Simulation summary

Formula; Case; Method; Remark; Initial-state Ga 1s binding-energy shift (relative to its element's mean in the defect-free film) [eV]; Initial-state Ga 1s binding-energy shift (relative to the same atom without the defect) [eV]
amorphous GaZnO_x (Ga/Zn = 5/1); "Ga atom (bonded to 4 O; 3.79 Å from the defect) at interstitial H (charge -1; as H on metal; nearest metals Ga at 1.5 Å, Ga at 2.4 Å, Ga at 2.6 Å, Ga at 3.0 Å and Ga at 3.1 Å)"; r2SCAN meta-GGA; "not checked against measurements; a learned potential made the glass; usually not the lowest form at this charge; without the cell's charged background, about 0.2 eV higher per unit of positive charge; with the core hole its sign may differ"; 0.19; -0.17